r2SCAN gives Ru<sub>2</sub>CrAl (P4/mmm, tetragonal) an absorption cross section per particle volume (C<sub>abs</sub>/V) for a small sphere immersed in water, 400 to 700 nm of 8.7 μm²/μm³ and an absorption cross section per particle volume (C<sub>abs</sub>/V) for a small sphere immersed in water, 700 to 1350 nm of 2.8 μm²/μm³.
r2SCAN gives BaMg<sub>4</sub>Sn<sub>3</sub> (P4/mmm, tetragonal) an absorption cross section per particle volume (C<sub>abs</sub>/V) for a small sphere immersed in water, 400 to 700 nm of 8.1 μm²/μm³ and an absorption cross section per particle volume (C<sub>abs</sub>/V) for a small sphere immersed in water, 700 to 1350 nm of 1.7 μm²/μm³.
r2SCAN predicts that TmPtSn (P-62m, hexagonal) has an absorption cross section per particle volume (C<sub>abs</sub>/V) for a small sphere immersed in water, 400 to 700 nm of 13 μm²/μm³ and an absorption cross section per particle volume (C<sub>abs</sub>/V) for a small sphere immersed in water, 700 to 1350 nm of 3.0 μm²/μm³.
r2SCAN predicts that Y<sub>5</sub>RhAg<sub>4</sub> (P4/mmm, tetragonal) has an absorption cross section per particle volume (C<sub>abs</sub>/V) for a small sphere immersed in water, 400 to 700 nm of 31 μm²/μm³ and an absorption cross section per particle volume (C<sub>abs</sub>/V) for a small sphere immersed in water, 700 to 1350 nm of 7.7 μm²/μm³.